bismuth oxytelluride (I4/mmm, no. 139) by r2SCAN+rVV10 => formation energy -1.02 eV per atom
NaK3H4 (Pm-3m, no. 221) by DFT-r2SCAN => formation energy -0.25 eV per atom